Computed values

PBE gives Ge substituting for As in cubic BAs (F-43m) (1 in 16) a calculated HOMO-LUMO gap of 0.000 eV. PBE0 predicts that a neutral Ga-on-P antisite in GaAl3As2SbP (Pm) (32-atom cell) (remark: doubtful: the moment doesn't fit the electron count, so bands are partly filled on this k-mesh) has a calculated HOMO-LUMO gap of 0.000 eV, a net spin magnetisation per cell of 1 μ_B and a highest spin magnetic moment among all atomic sites of 0.118 μ_B.